Calculated properties

- monoclinic Sr5Ge2N6 in C2/m, No. 12: r2SCAN bulk elastic modulus 77 GPa
- monoclinic Y17Bi3HF59 in Pm, No. 6: r2SCAN bulk elastic modulus 106 GPa
- SrTa2O6 in P-31m: r2SCAN bulk elastic modulus 105 GPa
- triclinic Y8Cu7MgO20 in P1, No. 1: r2SCAN+U bulk elastic modulus 130 GPa
- monoclinic MnIr2Se4 in P2/m, No. 10: r2SCAN bulk elastic modulus 115 GPa
- rhombohedral Ca4Sc3N5 in R-3m, No. 166: r2SCAN bulk elastic modulus 72 GPa
- monoclinic NaSrCa2Nb4O12 in Pm, No. 6: r2SCAN bulk elastic modulus 169 GPa
- monoclinic ordered Sn0.75Ge0.25Se in Pm, No. 6: r2SCAN+rVV10 bulk elastic modulus 30 GPa